| Compound | Case | Theory | Remark | Result |
|---|---|---|---|---|
| O-site N dopant in low-density a-InGaZnO4 (4.75 g/cc) | n-type limit (EF at the CBM), chemical potentials set by ½N2 and ½O2, original first shell of the O site: Zn at 2.06 Å, In at 2.07 and 2.09 Å | HSE06 hybrid DFT | a learned potential made the glass; not checked against measurements, and a related check on crystals missed; one site in one model | charged-state formation energy (q = +1) 5.25 eV; charged-state formation energy (q = -1) 3.53 eV |
| α-cristobalite SiO2(101) slab with single (Q3) silanols at a coverage of 4.9 nm⁻² | O atom (in C4H9Cl2HfO; bonded to C and Hf; accepting an H bond from O) of the adsorbed product of the step O-HfCl3* + tBuOH → O-HfCl2(OtBu)* + HCl (earlier: HfCl4 binds at O-H and loses Cl as HCl), surface coverage 0.61 nm⁻² | HSE06 ΔSCF on r²SCAN+rVV10 geometries | not checked against measurements; the product may have lower forms | core-level O 1s binding-energy shift (relative to O bonded to H and C in gaseous tBuOH) -1.37 eV |